Simulation summary

1. MgZnTi2O6 (R3): G0W0 with the Bethe-Salpeter equation (from r2SCAN) theoretical G0W0+BSE optical gap 4.69 eV, energy of the lowest-lying direct excitonic state at the G₀W₀+BSE level 4.74 eV, theoretical excitonic binding energy entering the optical bandgap 0.73 eV
2. BaCu2Ga2 (C2/c, #15): r2SCAN meta-GGA elastic shear modulus 25 GPa, modulus of elasticity 66 GPa
3. Mo2O12Y5 (C2, #5): r2SCAN+U largest atomic magnetic moment 0.71 μB, μ_0M 0.05 T, ferromagnetic stabilization energy relative to the lowest competing magnetic order 116 meV per magnetic atom
4. TlSbF6 (R-3m): r2SCAN+U mass density 5.46 g/cc, energy relative to competing phases 6 meV atom⁻¹